{"formula": "ordered Hf0.5Zr0.5O2", "sg": "Pc", "case": "complex of a La substitutional on Zr and a W substitutional on Hf, alloy with ordered site occupancy", "xc": "HSE", "remark": "some electrons of La_Zr–W_Hf(-4) may be the host's own; some electrons of La_Zr–W_Hf(-5) may be the host's own; La_Zr–W_Hf(-5) may not be converged", "(-5/-4) level relative to the valence band maximum [eV]": 5.49, "(-5/-4) level's depth below the conduction band minimum [eV]": 0.10}
{"formula": "La2Sc2Sn2O", "sg": "I4/mmm", "case": "(101) surface, ending in half a plane of ScO over La", "xc": "r²SCAN", "outward displacement of the outermost Sc atoms relative to the slab centre [Å]": -0.16, "outward displacement of the outermost O atoms relative to the slab centre [Å]": -0.26}
{"formula": "Y4Zr3O12(001) surface", "sg": "P-1", "case": "2 O termination above Zr, from the bulk band edges", "xc": "HSE", "ionization potential [eV]": 7.7}
{"formula": "ordered inverse spinel magnesium orthotitanate", "case": "Cl substitutional on O, on the 8d position, fractional coordinates 0.03, 0.26, 0.75", "xc": "r²SCAN with HSE06 band edges", "remark": "further charges may be stable", "emission linewidth at 300 K for hole capture by the 0 charge state [eV]": 0.69}
{"formula": "TiGeVO6(100) surface", "sg": "P42nm", "case": "3 O termination above TiGeV, from the bulk band edges", "xc": "HSE", "ionization potential [eV]": 8.4}
{"formula": "chalcopyrite silver indium selenide", "sg": "I-42d", "case": "Sr substitutional on Ag, under the most favorable growth conditions for the defect", "xc": "r²SCAN+rVV10 with HSE06 band edges", "remark": "further charges may be stable", "E_form (E_F at midgap) [eV]": 1.04}
{"formula": "Ag3TaTe4(111) surface", "sg": "P-43m", "case": "Ta termination above 4 Te, from the bulk band edges", "xc": "HSE", "conduction band minimum below the vacuum level [eV]": 2.6}
{"formula": "rocksalt magnesium oxide", "case": "complex of a Ga substitutional on Mg and a N substitutional on O", "xc": "r²SCAN", "remark": "Ga_Mg–N_O(+4) may not be converged", "binding energy of the complex (isolated defects minus complex) for Ga_Mg⁺¹ + N_O⁺³ ⇌ (Ga_Mg-N_O)⁺⁴ [eV]": -0.78}
{"formula": "Ba3Cr2O8", "sg": "C2", "case": "neutral Ba vacancy, site 4c at 0.21 0.98 0.62, Ba-rich", "xc": "r²SCAN+U", "formation enthalpy [eV]": 5.3}
{"formula": "wolframite-type scandium tantalate", "case": "Sc vacancy", "xc": "r²SCAN with HSE06 band edges", "remark": "further charges may be stable", "(+1/+2) level relative to the valence band maximum [eV]": 1.39, "(+1/+2) level's depth below the conduction band minimum [eV]": 4.41, "(-3/+1) level relative to the valence band maximum [eV]": 1.49, "(-3/+1) level's depth below the conduction band minimum [eV]": 4.31}
{"formula": "bixbyite indium oxide", "sg": "Ia-3", "case": "complex of a F interstitial and a F interstitial", "xc": "r²SCAN", "remark": "F_i–F_i can rearrange into a lower defect", "(-2/-1) level relative to the valence band maximum [eV]": 0.68}
{"formula": "Cu2MgSiTeSe3", "sg": "Cm", "case": "(110) surface, ending in half a plane of Mg over Se, from the bulk band edges", "xc": "HSE", "conduction band minimum below the vacuum level [eV]": 4.3}